First-principles data

| formula | space group | case | functional | remark | work function φ [eV] | experiment |
|---|---|---|---|---|---|---|
| Zr4InGeN2 | P-6m2 | (11-20) face, film thickness 4.9 Å | r2SCAN | - | 3.29 | - |
| ScHfRhZn | P4mm | (110) face, film thickness 9.1 Å | LDA | - | 3.66 | - |
| PdNi4 | - | (110) film, roughly 9 Å in thickness, a {100} face of the cubic parent, outermost palladium substituted with gold | PBEsol | - | 5.14 | - |
| In3BiTe | P21/m | (010) surface, 7.1 Å film | PBEsol | doubtful | 4.02 | - |
| Y7Pd2Se2 | Imm2 | (010) face, film thickness 15.2 Å | r2SCAN | - | 3.60 | - |
| W5As4 | I4/m | (110) surface, 6.8 Å film | r²SCAN+SOC | - | 4.11 | - |
| ScPt2Zn | P4/mmm | (110) surface, 4.7 Å film | HSE06 | - | 4.09 | - |
| TaVB4 | P6/mmm | (11-20) face, film thickness 7.6 Å | optPBE-vdW | - | 5.12 | - |
| Rh2AgGa2 | P4/mbm | (100) face, film thickness 3.5 Å | r²SCAN+D3(BJ)-ATM | - | 4.25 | - |
| Hf2MoIn | P4/mmm | (110) surface, 7.2 Å film | PBEsol | - | 4.46 | - |
| La6NO5 | C2/m | (010) surface, 16.3 Å film | PBEsol | - | 2.59 | - |
| CoAu8 | I4/mmm | (100) face, film thickness 13.0 Å | PBEsol | not the ground state | 5.07 | - |
| AuGa2 | - | (111) film, about 10 Å thick, with Sb for the outermost Ga | LDA | - | 4.41 | - |
| CoCu3 | C2/m | (010) face, film thickness 3.7 Å | HSE06 | - | 4.25 | - |
| IrPt2B2 | C2/m | (001) face, film thickness 10.8 Å | PBEsol | - | 4.99 | - |
| Ti4C2SbP | P-6m2 | (11-20) surface, 7.9 Å film | HSE06 | - | 4.06 | - |
| manganese metal | P6_3/mmc | (0001) face, film thickness 9.9 Å | PBEsol | - | 5.20 | Mn (I-43m): work function 4.15 eV (clean surface in vacuum) |
| Mg2In7 | P-31m | (10-10) face, film thickness 10.3 Å | HSEsol | - | 3.71 | - |
| W5Ag2 | C2/m | (110) face, film thickness 8.7 Å | HSE06 | - | 4.59 | - |
| Mg2Ga | P6_3/mmc | (0001) face, film thickness 7.2 Å | MS2 | - | 3.82 | - |
| CoIn2 | Fddd | (100) face, film thickness 5.2 Å | HSE06 | - | 4.10 | - |
| RuRh2 | I4/mmm | (001) face, film thickness 5.7 Å | MS-PBEl | - | 4.61 | - |
| V4Ru4Ir5 | I4/m | (100) face, film thickness 9.7 Å | HSE06 | - | 4.59 | - |
| Pd6CuZn2 | Fmmm | (100) face, film thickness 8.0 Å | r2SCAN | - | 4.89 | - |